DFT results

formula	system	functional	remark	initial-state O 1s binding-energy shift (relative to its element's mean in the defect-free film) [eV]	initial-state O 1s binding-energy shift (relative to the same atom without the defect) [eV]
amorphous oxide with a metal composition of In:Ga:Zn = 3:1:2	O atom (bonded to 1 In and 2 Zn; to 1 In and 3 Zn without the defect; 1.54 Å from the defect) at an O vacancy holding two H (charge +2; as one H on metal and a hydroxyl; the missing O was bonded to 1 In, 1 Ga and 2 Zn; nearest metals Zn at 1.7 Å, Ga at 2.0 Å, Zn at 2.1 Å, In at 3.0 Å and Ga at 3.4 Å)	DFT (r2SCAN)	not checked against measurements; a learned potential made the glass; includes a lasting rearrangement of the glass; without the cell's charged background, about 0.2 eV higher per unit of positive charge; with the core hole its sign may differ	-0.10	-0.36
amorphous oxide with a metal composition of In:Ga:Zn = 1:3:2	O atom (bonded to 2 In and 1 Ga; 3.18 Å from the defect) at interstitial H (charge +1; as a hydroxyl; nearest metals Zn at 2.5 Å, In at 2.5 Å, Ga at 2.5 Å, Zn at 2.6 Å and In at 2.7 Å)	DFT (r2SCAN)	not checked against measurements; a learned potential made the glass; without the cell's charged background, about 0.2 eV higher per unit of positive charge; with the core hole its sign may differ	-0.43	-0.16